Simulation summary

amorphous InGaZnO4 generated with a cooling rate of 3 K/ps, In atom (neighbours O at 2.08, 2.11, 2.21, 2.22, 2.26 and 2.58 Å; nearest metal Ga at 3.06 Å; 4.84 Å from the defect) at an O vacancy (charge +1; the missing O was bonded to 1 In, 1 Ga and 1 Zn; nearest metals In at 1.8 Å, Ga at 2.2 Å, Zn at 2.2 Å, Zn at 2.8 Å and Ga at 3.0 Å); HSE06 on r²SCAN geometries (remark: not checked against measurements; a learned potential made the glass; it may ionize in a larger cell; this method's Ga and In couplings were 30 to 70% too small in two measured radicals; the isotropic part lacks core polarization; this form is never the stable one in HSE06); ¹¹⁵In Fermi contact hyperfine coupling: 75.3 MHz; ¹¹⁵In A-tensor principal value (smallest by absolute value): 74.5 MHz; intermediate-magnitude principal value of the ¹¹⁵In hyperfine tensor: 75.0 MHz; principal value of A(¹¹⁵In) with the largest magnitude: 76.5 MHz
P(OMe)3 adsorbed on α-cristobalite SiO2(101) with 4.9 single silanols per nm², coverage 0.61 per nm², intact; r²SCAN+rVV10; E_def(surface): 0.21 eV; distortion energy of the adsorbate, E_dist,ads: 0.10 eV; interaction energy of adsorbate and substrate frozen in their adsorbed geometries: -1.13 eV; nonlocal dispersion contribution to the adsorption energy: -0.30 eV